{"compound": "prereaction complex for the ligand exchange Ga(C₂H₅)(CH₃)₂(g) + Al(CH₃)₃(g) → Ga(CH₃)₃(g) + Al(C₂H₅)(CH₃)₂(g)", "system": "2S+1 = 1", "method": "ωB97X-D3(BJ)", "entropy relative to the separated reactants at 298 K and 1 bar [J/(mol K)]": -208.0, "r(Ga–Al) for the extra bond linking the two reactants [Å]": 2.55, "MBO of the extra Ga–Al bond between the two reactants": 0.24, "r(C–Al) for the extra bond linking the two reactants [Å]": 2.13, "MBO of the extra C–Al bond between the two reactants": 0.58, "Σq_Hirshfeld (atoms of reactant 1) [e]": 0.04}
{"compound": "initial complex formed between SnCl₂ and PH₃ in the gas phase before protolytic cleavage to Sn(PH₂)Cl and HCl", "system": "2S+1 = 1", "method": "ωB97X-D3(BJ)", "entropy relative to the separated reactants at 298 K and 1 bar [J/(mol K)]": -134.6, "Σq_Hirshfeld (atoms of reactant 1) [e]": -0.25}
{"compound": "the reactant complex of the gas-phase ligand exchange MoO2(C2H5)Br + Zn(C2H5)2 → MoO2(C2H5)2 + Zn(C2H5)Br", "system": "singlet", "method": "ωB97X-D3(BJ)", "entropy relative to the separated reactants at 298 K and 1 bar [J/(mol K)]": -189.9, "Σq_Hirshfeld (atoms of reactant 1) [e]": 0.11}
{"compound": "intermediate species in the vapor-phase ligand exchange of Ta(CH₃)₂Br₃ with Al(CH₃)₃ producing Ta(CH₃)₃Br₂ and Al(CH₃)₂Br", "system": "S = 0, new bonds formed and old bonds not yet broken", "method": "ωB97X-D3(BJ)", "entropy relative to the separated reactants at 298 K and 1 bar [J/(mol K)]": -189.9, "Σq_Hirshfeld (atoms of reactant 1) [e]": 0.07}
{"compound": "the reactant complex of the gas-phase ligand exchange TaH2Cl3 + AlH3 → TaH3Cl2 + AlH2Cl", "system": "singlet", "method": "ωB97X-D3(BJ)", "entropy relative to the separated reactants at 298 K and 1 bar [J/(mol K)]": -148.1, "r(Ta–Al) for the extra bond linking the two reactants [Å]": 2.80, "MBO of the extra Ta–Al bond between the two reactants": 0.45, "r(H–Al) for the extra bond linking the two reactants [Å]": 1.72, "MBO of the extra H–Al bond between the two reactants": 0.40, "Σq_Hirshfeld (atoms of reactant 1) [e]": 0.02}
{"compound": "the reactant complex of the gas-phase abstraction Cu(Me-amd) + CH3 → Cu(CH3NC(CH3)NCH2) + CH4", "system": "doublet; Me-amd: N,N'-dimethylacetamidinate", "method": "ωB97X-D3(BJ)", "entropy relative to the separated reactants at 298 K and 1 bar [J/(mol K)]": -133.0, "r(Cu–C) for the extra bond linking the two reactants [Å]": 1.92, "MBO of the extra Cu–C bond between the two reactants": 1.02, "Σq_Hirshfeld (atoms of reactant 1) [e]": 0.28, "total spin population on the atoms of the first reactant": 0.84}
{"compound": "reactant complex of the gas-phase abstraction Rh(EtCp)(chd) + OH → Rh(cyclo[C(CH2CH2)CHCHCHCH])(chd) + H2O", "system": "doublet; chd: 1,3-cyclohexadiene", "method": "ωB97X-D3(BJ)", "entropy relative to the separated reactants at 298 K and 1 bar [J/(mol K)]": -139.3, "r(Rh–O) for the extra bond linking the two reactants [Å]": 2.12, "MBO of the extra Rh–O bond between the two reactants": 0.67, "Σq_Hirshfeld (atoms of reactant 1) [e]": 0.34, "total spin population on the atoms of the first reactant": 0.86}
{"compound": "reactant complex of the gas-phase insertion Mo((CH3)3CN)2Cl2 + SiF2 → Mo((CH3)3CN)2(SiClF2)Cl", "system": "2S+1 = 1", "method": "ωB97X-D3(BJ)", "entropy relative to the separated reactants at 298 K and 1 bar [J/(mol K)]": -172.8, "r(Mo–F) for the extra bond linking the two reactants [Å]": 2.34, "MBO of the extra Mo–F bond between the two reactants": 0.21, "Σq_Hirshfeld (atoms of reactant 1) [e]": 0.14}
{"compound": "entrance-channel complex of the gas-phase Zn(CH₃)₂ + Cl → Zn(CH₂)(CH₃) + HCl abstraction", "system": "calculated as a doublet", "method": "ωB97X-D3(BJ)", "entropy relative to the separated reactants at 298 K and 1 bar [J/(mol K)]": -81.6, "r(Zn–Cl) for the extra bond linking the two reactants [Å]": 2.13, "MBO of the extra Zn–Cl bond between the two reactants": 0.98, "Σq_Hirshfeld (atoms of reactant 1) [e]": 0.35, "total spin population on the atoms of the first reactant": 0.97}
{"compound": "post-reactive complex for MoCl₄ + Al(C₂H₅)₃ → Mo(C₂H₅)Cl₃ + Al(C₂H₅)₂Cl (ligand exchange, gas phase)", "system": "multiplicity = 3", "method": "ωB97X-D3(BJ)", "entropy relative to the separated reactants at 298 K and 1 bar [J/(mol K)]": -194.5, "r(Mo–C) for the extra bond linking the two reactants [Å]": 2.50, "MBO of the extra Mo–C bond between the two reactants": 0.22, "r(Mo–H) for the extra bond linking the two reactants [Å]": 2.13, "MBO of the extra Mo–H bond between the two reactants": 0.17, "r(Cl–Al) for the extra bond linking the two reactants [Å]": 2.32}
{"compound": "entrance-channel complex of the gas-phase RuCl₄ + N₂H₄ → Ru(NH₂)₂Cl₄ oxidative addition", "system": "2S+1 = 1", "method": "ωB97X-D3(BJ)", "remark": "a ground state's spin is unsure; spin-contaminated", "entropy relative to the separated reactants at 298 K and 1 bar [J/(mol K)]": -164.1}
{"compound": "product complex of the gas-phase protolysis Ir(Me-amd)(CO)2 + HI → IrI(CO)2 + HMe-amd", "system": "singlet; HMe-amd: N,N'-dimethylacetamidine, Me-amd: N,N'-dimethylacetamidinate", "method": "ωB97X-D3(BJ)", "entropy relative to the separated reactants at 298 K and 1 bar [J/(mol K)]": -147.0, "Σq_Hirshfeld (atoms of reactant 1) [e]": 0.17}
{"compound": "initial complex formed between MoO(OH)₃Cl and H₂O in the gas phase before protolytic cleavage to MoO(OH)₄ and HCl", "system": "2S+1 = 1", "method": "ωB97X-D3(BJ)", "entropy relative to the separated reactants at 298 K and 1 bar [J/(mol K)]": -139.1, "Σq_Hirshfeld (atoms of reactant 1) [e]": -0.13}
{"compound": "initial complex formed between Al(CH₃)₃ and CH₃CH₂OH in the gas phase before protolytic cleavage to Al(CH₃CH₂O)(CH₃)₂ and CH₄", "system": "2S+1 = 1", "method": "ωB97X-D3(BJ)", "entropy relative to the separated reactants at 298 K and 1 bar [J/(mol K)]": -160.4, "Σq_Hirshfeld (atoms of reactant 1) [e]": -0.30}
{"compound": "initial complex formed between Ta(CH₃O)₂I₃ and CH₃OH in the gas phase before protolytic cleavage to Ta(CH₃O)₃I₂ and HI", "system": "2S+1 = 1", "method": "ωB97X-D3(BJ)", "entropy relative to the separated reactants at 298 K and 1 bar [J/(mol K)]": -154.3, "Σq_Hirshfeld (atoms of reactant 1) [e]": -0.17}